Simulation summary

PET-OMat-S (machine-learned potential) run on Ti2NbN3 (I4/mmm) (remark: without LO-TO splitting) finished: highest zone-center phonon = 566 cm⁻¹
PBE run on Al5As4GaP2 (Cm) (remark: without LO-TO splitting) finished: highest zone-center phonon = 403 cm⁻¹
MACE-MPA-0 (machine-learned potential) run on ordered W0.25Mo0.75N (P-6m2) (remark: without LO-TO splitting) finished: highest zone-center phonon = 621 cm⁻¹
PBEsol run on Hg2In (I4/mmm) (remark: without LO-TO splitting) finished: highest zone-center phonon = 77 cm⁻¹
MACE-MPA-0 (machine-learned potential) run on Ag2Ni3Sn2 (C2/m) (remark: without LO-TO splitting) finished: highest zone-center phonon = 199 cm⁻¹
rigid-ion Morse (force field) run on O3SnZn (C2/m) (remark: without LO-TO splitting) finished: highest zone-center phonon = 786 cm⁻¹
PET-OMat-S (machine-learned potential) run on PdNiSi2 (Pmn21) (remark: without LO-TO splitting) finished: highest zone-center phonon = 415 cm⁻¹
EAM (force field) run on FePd (R-3m) (remark: without LO-TO splitting) finished: highest zone-center phonon = 245 cm⁻¹
PBE run on In3Al2As2Sb3 (Imm2) (remark: without LO-TO splitting) finished: highest zone-center phonon = 315 cm⁻¹
PBEsol run on ordered Hf0.4Zr0.6N (C2/m) (remark: without LO-TO splitting) finished: highest zone-center phonon = 522 cm⁻¹
PET-OMAD-S (machine-learned potential) run on ordered Ga0.4Al0.6As0.4Sb0.6 (Cm) (remark: without LO-TO splitting) finished: highest zone-center phonon = 334 cm⁻¹
PBE+D3(BJ) run on Se4SnTa (P2/m) (remark: without LO-TO splitting) finished: highest zone-center phonon = 219 cm⁻¹